Calculated properties

rubidium germanium bromide [R3c, rhombohedral] by HSE06+D3 -> net moment 0.00 μB/atom